Compound & Symmetry & System & Functional & Remark & Result \\
\hline
monoclinic HfO2 & - & Nb-Si pair (Nb_Hf–Si_Hf), net magnetization 1 μB (q = 0), 2 μB (q = -1), metastable geometry for q = 0 & HISS & - & total mass-weighted distortion ΔQ (0/-1) 1.46 amu^½ Å; ΔR_max between charge states 0 and -1 0.11 Å \\
gaseous SiFBr3 & - & name: tribromofluorosilane & binary-encounter-Bethe (BEB) theory on G0W0 levels//ωB97X-D3(BJ) & not checked against measurements & σ_ion (total, electron impact, 100 eV) 14.7 Å²; σ_ion (total, electron impact, 200 eV) 11.4 Å²; σ_ion (total, electron impact, 500 eV) 6.53 Å²; σ_ion (total, electron impact, 1000 eV) 3.92 Å² \\
reaction Ni(iPr-dad)2* → Ni(CH3CH(CH3)NCHCHNC(CH3)CH3)(iPr-dad)* + H* on Ni/Si-terminated NiSi(111) precovered with 2.6 Si per nm² & - & 1.54 nm² cell, iPr-dad: 1,4-diisopropyl-1,4-diazabutadiene & optB88-vdW//rev-vdW-DF2 & the same calculation in rev-vdW-DF2 missed its lab check on clean surfaces' barriers; DFT didn't follow the whole path & barrier height from the adsorbed reactant to the transition state 0.59 eV; transition-state energy referenced to the vapour-phase reactant -1.48 eV \\
diamond cubic Si & Fd-3m, cubic & Au-Se pair (Au_Si–Se_Si), q = 0, S = 1/2, approximate Cs symmetry & DFT-HSE06 & sensitive to the k-mesh & net spin magnetization summed over all Au sites 0.20 electrons; net spin magnetization summed over all Se sites 0.01 electrons; net spin magnetization summed over all Si sites 0.79 electrons \\